First-principles data

Crystal; System; Method; Remark; Result
amorphous Al2O3 surface at a coverage of 7.2 OH per nm²; Al atom (bonded to O and 2 C, and to O of the surface) of intact adsorbed AlMe2(OiPr), areal coverage of 0.90 per square nanometer; r²SCAN ΔSCF on r²SCAN+rVV10 geometries; "not checked against measurements; one small patch, and a learned potential made the glass; the surface is metastable, as it has a lower form; a bond of the surface opens"; "core-level Al 2p3/2 binding-energy shift (relative to Al bonded to O and 2 C in gaseous AlMe2(OiPr)) -0.83 eV; initial-state part of the Al 2p3/2 shift (relative to Al bonded to O and 2 C in gaseous AlMe2(OiPr)) 0.03 eV; final-state (screening) part of the Al 2p3/2 shift (relative to Al bonded to O and 2 C in gaseous AlMe2(OiPr)) -0.86 eV"
clean RuAl(110) surface; "surface Al atom (bonded to 6 Ru and 3 Al, and to F of the adsorbate; level with the adsorbate-free surface's top heavy atom; one of 3 alike) beside reacted SF4 (split into FS (on Ru), F (on Al) and 2 × F (on Al and Ru)), areal coverage of 1.00 per square nanometer"; PBEsol ΔSCF on r²SCAN+rVV10 geometries; "its lab check passed, but had no case like this; other products may be lower"; core-level Al 2p3/2 binding-energy shift (relative to the substrate's own line) 0.91 eV